DFT results

hexagonal Zr₂ScN (#194) | r2SCAN | formation energy -1.0 eV/atom
Ti3Nb3Ge4 (Amm2), +1% biaxial strain in the (001) plane | r2SCAN | theoretical band gap 0.0 eV
VZrS2Se2 (P-3m1) | LDA (remark: doubtful: the average over energy may be far from the value at the Fermi level itself, and can even change the other way) | density of states within about 0.2 eV of the Fermi level 0.392 states/eV per atom | spin polarisation near the Fermi level 27.67 %
monoclinic PbBiTe₃ (#11) | HSE06 | theoretical band gap 0.0 eV
hexagonal W₃Co₂Al₃ (#189), -1.2% biaxial strain parallel to (11-20) | HISS | volume 14 Å³/atom
Hf2FeCo3 (P63/mmc) | PET-OMat-S (machine-learned potential) | bulk modulus 148 GPa
cubic Mn₇Pb (#225) | MS2 (remark: doubtful: it includes the strain energy of another functional's geometry) | formation energy 0.5 eV/atom
tetragonal UFe₂Si₂ (#139), +0.75% biaxial strain parallel to (001) | PBEsol | lowest optical phonon at the zone centre (negative if imaginary) 96.59 cm⁻¹
orthorhombic TaPtSi (#63) | HSE06 | theoretical band gap 0.0 eV
Sc4Ag2CuAl (R-3m) | HSEsol+SOC | density of states within about 0.2 eV of the Fermi level 0.553 states/eV per atom
monoclinic C₃₁H₁₉N₃ (#9), -1.5% (001) biaxial strain, out-of-plane dimension fixed | r2SCAN+D3(BJ) (remark: doubtful: the cell isn't fully relaxed) | mean electron effective mass 5.90 m_e
cubic Ba₂ZrTaO₆ (#225) | HSE06 | formation energy -3.2 eV/atom
trigonal As₃Al₅N₇P (#156), lattice fixed to that of In₃Al₅N₇P | r2SCAN | density of states within about 0.4 eV of the Fermi level 0.137 states/eV per atom
CrB-type YSi (Cmcm), +0.75% shear strain between [001] and [010] | AM05 | density of states within about 0.2 eV of the Fermi level 0.543 states/eV per atom | mean Fermi velocity 4.258 10⁵ m/s
NiBr2 (Pa-3) | LDA (remark: not the ground state; doubtful) | density of states within about 0.4 eV of the Fermi level 0.849 states/eV per atom | shear modulus (Hill average) 29.91 GPa | Young's modulus (Hill average) 81.27 GPa | elastic constant C11 136.2 GPa | elastic constant C12 75.35 GPa | elastic constant C44 29.59 GPa
triclinic C₁₈H₁₂N₂Se₂ (#2) | r2SCAN+D3(BJ) (remark: doubtful: it relaxed to a cell whose proportions differ from the given one's by over 8%) | bulk modulus 13 GPa
monoclinic AgBi₂S₃Cl (#11), -2% biaxial strain parallel to (001) | rSCAN | theoretical smallest direct gap 1.663 eV
monoclinic SnBi₄S₇ (#8), -4.5% uniaxial deformation along [100], cell otherwise fixed | WC | hole mass (harmonic mean over directions) 0.361 m_e
trigonal BaRuGeO₆ (#149) | PBEsol+SOC | net magnetic moment 0.2 μB/atom
tetragonal Tl₃SeO₄F (#140), -1.2% strain applied along the [001] axis | r2SCAN | hole mass (harmonic mean over directions) 0.879 m_e | energy relative to the unstrained cell 0.287 meV/atom | uniaxial stress, positive in tension -0.338 GPa
rhombohedral Sr₂CoAl (#160), lattice fixed to that of Sr₂PdAl | PBEsol | bulk modulus 16 GPa
rhombohedral In₂Al₅As₆Sb (#160), +1.5% strain applied along the [1-100] axis | r2SCAN | mean transverse strain -0.359 %
triclinic C₁₄H₄Br₁₀ (#2) | HSE06+D3 | mean electron effective mass 0.66 m_e
rhombohedral HfTi₂Cr₂N₅ (#160) | HSE12 | net magnetic moment 0.5 μB/atom
tetragonal Ti₈Ni (#139) | MACE-MPA-0 (machine-learned potential) | elastic constant C11 37.06 GPa | elastic constant C12 193.7 GPa | elastic constant C13 99.08 GPa | elastic constant C33 145.5 GPa | elastic constant C44 41.69 GPa
C4H7BrINTe2 (Cc), +2% uniaxial strain along [001] | PBEsol | volume 16 Å³/atom
trigonal In₂AlAs₂Sb (#164), -1.5% biaxial strain parallel to (0001) | vdW-DF3-opt1 | density of states within about 0.2 eV of the Fermi level 0.464 states/eV per atom
cubic perovskite SrNbO₃, -0.8% biaxial strain parallel to (111) | PBEsol+DMFT | largest lasting moment of a d shell in the paramagnet 0.167 μB | largest instantaneous moment of a d shell 1.492 μB | mass enhancement of the quasiparticles 1.216
tetragonal La₂CuIrAs₂O₂ (#115), -4.5% biaxial strain parallel to (001) | HSE06 | density of states within about 0.2 eV of the Fermi level 0.333 states/eV per atom
monoclinic Ni₇Sn₃ (#12) | r2SCAN | volume 13 Å³/atom
monoclinic Ba₂La₂O₅ (#14), +1.5% biaxial strain parallel to (001) | r2SCAN (remark: doubtful) | hole mass (harmonic mean over directions) 3.059 m_e
orthorhombic BeHg₃SeTe₃ (#38), pressurized to 1 GPa | r2SCAN | volume 30 Å³/atom